| crystal | space group | system | method | remark | a_iso(⁹¹Zr) [MHz] |
|---|---|---|---|---|---|
| monoclinic ZrO2 | P21/c | La on Zr's site, charge +2, spin 3/2, about C1 symmetry, nucleus: Zr with 7 O at 2.03 to 2.33 Å, 5.72 Å from the atom with the most spin | PBEsol on HSE06 geometries | a lower, rearranged state exists; the isotropic part is numerically unsure by about 3 MHz; the isotropic part lacks core polarization | -1.70 |
| ordered Hf0.5Zr0.5O2 | Pc, monoclinic | H-O pair (H(i)–O(i)), polar orthorhombic phase, Hf and Zr in alternate (001) planes, charge 0, spin 1/2, about C1 symmetry, nucleus: Zr with 8 O at 2.08 to 2.25 Å, 2.23 Å from the atom with the most spin | r²SCAN on HSE06 geometries | this charge is never the stable one; the isotropic part is numerically unsure by about 3 MHz; the isotropic part lacks core polarization; in a test radical the isotropic part was over 25% off the all-electron value | 11.0 |